Q: What does r2SCAN+rVV10 give for an antipolar Pbca ZrO2 (001) slab in vacuum (6 cation layers) (indexed on a 10.1 × 5.3 × 5.1 Å cell, bare, doped with 1 Ge for Zr per 53 Å² cell, dopants in the outermost cation layer) (remark: this method missed its lab check)?
A: The segregation energy from the film's middle (negative if favorable) is -1.094 eV per Ge.

Task: estimate the one-shot HSE06 on r2SCAN+rVV10 orbitals and geometries result for an m-Hf0.5Zr0.5O2 (-111) slab in vacuum (P21/c, 6 cation layers) (Hf and Zr in alternate planes, with 2 H2O taken up on each face, doped with 1 Ge for Hf per 44 Å² cell, dopants in the outermost cation layer at the face with the higher vacuum level before doping) (remark: the same calculation in r2SCAN+rVV10 missed its lab check; includes a lasting rearrangement of the host).
Answer: segregation energy from the film's middle (negative if favorable) -0.674 eV per Ge